First-principles data

Sr8CuCoFe6O24 in Pm-3m; DFT (r2SCAN); net spin moment 0.6 μB per atom
orthorhombic GaRa<sub>3</sub>N<sub>3</sub> in No. 63; DFT (r2SCAN); net spin moment 0.0 μB per atom
orthorhombic AlTi<sub>3</sub>Si<sub>2</sub> in No. 62; DFT (r2SCAN); net spin moment 0.0 μB per atom
Sr2XeF8 in P4/mnc; r2SCAN+rVV10; net spin moment 0.0 μB per atom
monoclinic NbSbO<sub>4</sub> in No. 9; DFT (r2SCAN); net spin moment 0.0 μB per atom
hexagonal InZr<sub>4</sub>C<sub>2</sub> in No. 194; DFT (r2SCAN); net spin moment 0.0 μB per atom
orthorhombic CsGaNH<sub>2</sub>F<sub>3</sub> in No. 19; hybrid DFT (HSE06); net spin moment 0.0 μB per atom
LaGa6 in P4/nbm; DFT (r2SCAN); net spin moment 0.0 μB per atom
rhombohedral Hf<sub>2</sub>YCaN<sub>4</sub> in No. 166; DFT (r2SCAN); net spin moment 0.0 μB per atom
tetragonal MoTaSe in No. 129; optB86b-vdW; net spin moment 0.0 μB per atom
monoclinic AlFr<sub>6</sub>Sb<sub>3</sub> in No. 11; r2SCAN+rVV10; net spin moment 0.0 μB per atom
Cs3ErAs2 in Pccm; DFT (r2SCAN) (remark: 4f moments left out); net spin moment 0.0 μB per atom
K12PdTi11S30 in P1; r2SCANh; net spin moment 0.0 μB per atom
trigonal Zr<sub>27</sub>O<sub>11</sub> in No. 150; DFT (r2SCAN); net spin moment 0.0 μB per atom
orthorhombic HfO<sub>2</sub> in No. 60; DFT (r2SCAN); net spin moment 0.0 μB per atom
monoclinic Ag<sub>2</sub>CuNa<sub>2</sub>CsSb<sub>2</sub> in No. 12; r2SCAN+rVV10; net spin moment 0.0 μB per atom
rhombohedral Cd<sub>2</sub>TeSe in No. 160; r2SCAN+rVV10; net spin moment 0.0 μB per atom
monoclinic Zn<sub>3</sub>Mg<sub>4</sub>O<sub>7</sub> in No. 12; DFT (r2SCAN); net spin moment 0.0 μB per atom
rhombohedral Li<sub>6</sub>Cs<sub>2</sub>Sb<sub>2</sub>Te in No. 166; r2SCAN+rVV10; net spin moment 0.0 μB per atom
rhombohedral PtPd<sub>2</sub>Rh<sub>4</sub> in No. 166; DFT (r2SCAN) (remark: the magnetic order is undecided); net spin moment 0.1 μB per atom
monoclinic TaLi<sub>11</sub>RbSb<sub>3</sub>S<sub>16</sub> in No. 4; r2SCAN+rVV10; net spin moment 0.0 μB per atom
Ni5O6 in Cm; r2SCAN+U+rVV10; net spin moment 0.0 μB per atom
rhombohedral BiSiTe<sub>3</sub> in No. 148; r2SCAN+rVV10; net spin moment 0.0 μB per atom
tetragonal AlNdLa<sub>2</sub>Br<sub>3</sub> in No. 123; r2SCAN+rVV10 (remark: 4f moments left out); net spin moment 0.0 μB per atom